Computed values

- LaBeON in I212121: r²SCAN net spin moment 0.00 μB per atom
- CaPdSr3 in #221: r²SCAN mass per unit volume 3.09 g cm⁻³, cohesive energy per atom 2.58 eV per atom, N(EF) 0.645 per eV per atom